Calculated properties

With GGA-PBE, we obtain for a (100) slab of ordered RuP0.5Sb0.5 (space group Pmn2_1, No. 31) (t_film = 9.4 Å) a mean distance to the nearest neighbour of 2.403 Å, a distance between the film's outermost nuclei of 8.612 Å and a shortest distance between two atoms of 2.237 Å.